First-principles data

Calculations on the (010) facet of CuIr2Si3Sr2 (No. 38) (10.5 Å film) with hybrid DFT (HSE06) (remark: doubtful: it includes the strain energy of another functional's geometry) yield a surface energy γ of 1.3 J/m^2.
Calculations on XA-type AlFeMn2 with DFT (r2SCAN) (remark: doubtful) yield an average volume per atom of 13 Å³ per atom.
Calculations on Al4CoCu2 (No. 166) with AM05 yield a mean density of states in a window of roughly ±0.4 eV centred on E_F of 0.488 states/eV per atom, a spin polarization near the Fermi level of -13.17 % and a highest spin moment of any atom of 0.575 μB.
Calculations on the (11-20) facet of Cu5Ni (No. 164) (6.3 Å film) with DFT (r2SCAN) yield a surface energy γ of 2.0 J/m^2.
With DFT-PBEsol, we obtain for the neutral point defect V_Ag (next to 9 Ag and 3 Au) in Ag3Au (No. 12) (36-atom cell) a mean density of states in a window of roughly ±0.4 eV centred on E_F of 0.269 states/eV per atom.
With DFT (r2SCAN), we obtain for the (001) facet of rock salt yttrium monoantimonide (No. 225) (12.2 Å film) a mean nearest-neighbour distance of 3.065 Å, a slab thickness between the outermost nuclei of 9.535 Å and a shortest interatomic distance of 3.018 Å.
Calculations on a two-dimensional crystal of beta-arsenic(III) telluride (2 layers) with MS2 yield an E_vac − E_CBM of 4.3 eV.
Calculations on MoPt5Cu4 (P4/mmm) with DFT-PBEsol yield a formation energy per atom of -0.2 eV per atom.
With SevenNet-l3i5 (machine-learned potential), we obtain for TiRe3Pd10Cu2 (Pmmm) an isotropic aggregate V_S of 2.019 km s⁻¹ and a θ_D from elastic constants of 275.6 K.
With PET-MAD-S 1.6 (machine-learned potential), we obtain for In substituting for Ti in TiMo2Si2C5 (R3m) (1 in 4) a substitution energy E_sub of 3.4 eV.
Calculations on a neutral Zn-on-Te antisite (site 1 of 2) in BeZnTe2 (Pmc21) (32-atom cell) with DD-RSH-CAM yield a calculated widest band gap in the vicinity of the Fermi level of 1.247 eV, a calculated ε(lowest unoccupied) − ε(highest occupied) of 1.247 eV and a cell spin magnetic moment of 2 μB.
Calculations on the point defect Ba_Sr (site 1 of 2) in Sb5Sr8Te (No. 82) (1 in 16) with DFT (LDA) yield a mean density of states in a window of roughly ±0.4 eV centred on E_F of 0.583 states/eV per atom.
With DFT (LDA), we obtain for BiHf2InPt2 (No. 122) a calculated widest band gap in the vicinity of the Fermi level of 0.771 eV and a calculated ε(lowest unoccupied) − ε(highest occupied) of 0.771 eV.
With WC, we obtain for the (100) facet of Co3Ti (No. 139) (3.6 Å film) (remark: doubtful) a calculated energy band gap of 0.0 eV.
With hybrid DFT (HSE06), we obtain for the point defect Sc_Ta in L12 Ir3Ta (No. 221) (1 in 8) a mean density of states in a window of roughly ±0.4 eV centred on E_F of 0.256 states/eV per atom.
With MACE-MPA-0 (machine-learned potential), we obtain for the (110) facet of double perovskite Ba2O6OsY (11.8 Å film) (remark: not the ground state) a surface energy γ of 1.2 J/m^2.
With r²SCAN+rVV10, we obtain for the neutral point defect V_Nb in Ga3Nb2Pt (No. 194) (36-atom cell, from the pure elements) a defect formation energy of 3.0 eV.
Calculations on a (11-20)-oriented film of ordered Mg0.5Hg0.5I (about 8 Å thick (on the ordered crystal's own axes), with Cl for the outermost I) with r²SCAN+D3(BJ) yield an E_vac − E_CBM of 2.9 eV.
Calculations on the point defect Nb_Ta in Mo2TaVW4 (No. 115) (1 in 4) with BEEF-vdW yield a substitution energy E_sub of 0.1 eV.
With hybrid DFT (HSE06), we obtain for the (110) facet of Au5CuSn4 (No. 79) (11.8 Å film) (remark: doubtful: it includes the strain energy of another functional's geometry) a surface energy γ of 0.5 J/m^2.
With PET-MAD-S 1.6 (machine-learned potential), we obtain for AlMg2NaS3Se (No. 8) an average volume per atom of 24 Å³ per atom.
Calculations on the (110) facet of PtRu (No. 123) (11.4 Å film) with vdW-DF3-opt1 yield a calculated energy band gap of 0.0 eV.
Calculations on the point defect Ga_Si in Pd2Si (dipalladium silicide) (No. 225) (1 in 8) with DFT-PBEsol yield a mean density of states in a window of roughly ±0.4 eV centred on E_F of 0.423 states/eV per atom.
Calculations on the (11-20) facet of Co4CuNi (No. 156) (3.7 Å film) with hybrid DFT (HSE06) (remark: doubtful: the run may have ended in a false, metastable or unconverged electronic or spin state) yield a net magnetization of 1.5 μ_B/atom.
With DFT-PBEsol, we obtain for ordered FeCo2In0.5Ga0.5 (No. 123) a mean density of states in a window of roughly ±0.4 eV centred on E_F of 0.576 states/eV per atom, a spin polarization near the Fermi level of -21.85 %, a highest spin moment of any atom of 2.837 μB and a formation energy referenced to the Fm-3m phases of FeCo2Ga and FeCo2In of 8.242 meV per atom.
With TM, we obtain for the neutral point defect Pd_Sn (site 2 of 2) in BiPd12Sn3 (No. 123) (32-atom cell) a mean density of states in a window of roughly ±0.4 eV centred on E_F of 0.622 states/eV per atom.
Calculations on the neutral point defect V_C (next to 4 Hf and 2 Ti) in C3HfTi2 (No. 139) (30-atom cell) with AM05 yield a mean density of states in a window of roughly ±0.4 eV centred on E_F of 0.194 states/eV per atom.
With DFT-PBEsol, we obtain for the (100) surface of AgCu2Al2 (P4/mbm) (10.7 Å film) a mean density of states in a window of roughly ±0.2 eV centred on E_F of 0.282 states/eV per atom.
With DFT-PBEsol, we obtain for the (001) surface of FePSe (P21/c) (10.6 Å film) a surface energy γ of 0.8 J/m^2.
Calculations on the (010) surface of Sn2Ge3Te5 (Cm) (4.3 Å film) with hybrid DFT (HSE06) yield an ionization potential of 4.6 eV.
Calculations on the (001) facet of Br4Cl2RuTl2 (No. 12) (11.6 Å film) with hybrid DFT (HSE06) yield a net magnetization of 0.2 μ_B/atom.
Calculations on a (10-11)-oriented film of Co5Te6 (about 11 Å thick, with S for the outermost Te) with N12 yield a workfunction of 4.6 eV.